Crystal & Space group & Case & Method & Remark & Result & measured \\
\hline
HfSnS4 & P-3m1 & on the lattice of HfTiS4 & r2SCAN+D3(BJ) & - & average nearest-neighbour interatomic distance 2.521 Å; average Sn-site bond length (6 nearest neighbors) 2.529 Å & - \\
Au3Cu2In & P-6m2 & - & PET-OMat-S (machine-learned potential) & without LO-TO splitting & highest-frequency Γ mode without LO–TO splitting 209 cm^-1 & - \\
AuIrO$_2$ & P6$_3$/mmc & lattice parameters set to AuAlO$_2$ values & MACE-MPA-0 (machine-learned potential) & without LO-TO splitting & highest-frequency Γ mode without LO–TO splitting 649 cm^-1 & - \\
HfWMo2Te8 & C2 & - & HSE12s & - & computed band-gap energy 0.0 eV & - \\
ScYAl$_2$N$_4$ & P2/m & - & r²SCAN & - & lowest zone-center optical phonon frequency (negative if imaginary) 118.4 cm^-1; average lattice thermal conductivity at 300 K 8.654 W/(m K); lattice thermal conductivity (κ$_{xx}$ + κ$_{yy}$ + κ$_{zz}$)/3 at 300 K with one isotope per element 8.654 W/(m K) & - \\
NaICl$_2$ & C2/c & +2% (001) biaxial strain, out-of-plane dimension fixed & HSE & - & lowest zone-center optical phonon frequency (negative if imaginary) 28.67 cm^-1 & - \\
Fe$_2$AlB$_2$ & Cmmm & - & GGA-PBEsol & - & formation enthalpy -0.5 eV per atom & - \\
Fe$_3$CoB$_2$ & Fmm2 & - & optB86b-vdW & - & electronic density of states near the Fermi level (within about 0.2 eV) 0.775 states/eV per atom; degree of spin polarisation around E$_F$ -14.88 %; maximum site-projected spin moment 1.954 Bohr magnetons & - \\
Ga5Sc3N8 & P3m1 & - & r²SCAN & - & D$_{calc}$ 4.946 g/cc; average nearest-neighbour interatomic distance 1.980 Å; lattice parameter a 3.297 Å; cell parameter along the c axis 21.25 Å; average Sc-site bond length (4 nearest neighbors) 2.058 Å & - \\
Hf2WPd & P4/mmm & +4.5% uniaxial strain along [110] & HSE & - & lowest zone-center optical phonon frequency (negative if imaginary) 76.37 cm^-1 & - \\
Cu$_3$In & I4/mmm & - & GGA-PBEsol & - & average volume per atom 14 Å³/atom & - \\
W$_2$SeS$_2$Te & Cm & uniaxially strained by +1% along [001] & HSE & - & computed band-gap energy 0.8 eV & - \\
Hf$_2$WAg & P4/mmm & - & GGA-PBEsol & - & ρ$_{0λ}$ averaged over transport directions 10.10 10⁻¹⁶ Ω m²; ρ$_{0λ}$ within the basal plane 9.798 10⁻¹⁶ Ω m²; c-axis resistivity scaling figure of merit (ρ$_{0λ}$) 10.77 10⁻¹⁶ Ω m²; isotropic Poisson ratio (VRH) 0.336; longitudinal wave velocity of the polycrystalline aggregate 3.868 km s⁻¹; S-wave velocity of the polycrystalline material 1.921 km s⁻¹ & - \\
cubic cadmium telluride & - & uniaxially strained by +4.5% along [110] & r²SCAN & doubtful & total (electronic + ionic) dielectric constant 11 & unstrained CdTe (F-43m): static permittivity = 10.3 (298 K) \\
InGa$_3$P$_2$As$_2$ & R3m & - & MACE-MPA-0 (machine-learned potential) & - & average volume per atom 24 Å³/atom & - \\
stannite Cu2MnSnSe4 & I-42m & +2% biaxial strain in the (001) plane, other dimensions held & N12 & - & total magnetic moment per atom 0.6 Bohr magnetons per atom & - \\